Simulation summary

DFT (r2SCAN) gives a small electron polaron in Al$_2$Ag$_2$Se$_3$S [C2] (remark: no self-trapped carrier was found) a trapping energy of 0.00 eV.